ordered Ga0.5Al0.5As [#8] / PBE (remark: doubtful: it includes the strain energy of another functional's geometry) / formation energy: -0.41 eV per atom
TiSnSe4 [P2/m] / LDA (remark: doubtful: it includes the strain energy of another functional's geometry) / formation energy: -0.72 eV per atom